{"formula": "monoclinic MnPSe4", "sg": "C2/m", "xc": "vdW-DF-C09", "magnetization M [μB per atom]": 0.36}